| Compound | System | Theory | Remark | (+/2+) defect level above the top of the valence band [eV] | (+/2+) defect level below the bottom of the conduction band [eV] | (0/+) defect level above the top of the valence band [eV] | (0/+) defect level below the bottom of the conduction band [eV] |
|---|---|---|---|---|---|---|---|
| ferroelectric orthorhombic hafnium oxide | B_O, on the 4a site with 3 Hf + 1 O neighbours at a mean 2.21 Å | r2SCAN with HSE06 band edges | a charge may not be stable; the host's gap may be too narrow | 3.87 | 2.21 | 3.93 | 2.16 |
| 4H-silicon carbide | Ptᵢ | r2SCAN with HSE06 band edges | a lower state may be missing; spin-orbit coupling matters here, and is left out; less sure for a partly filled d or f shell; the host's gap may be too narrow | 0.82 | 2.32 | 1.16 | 1.98 |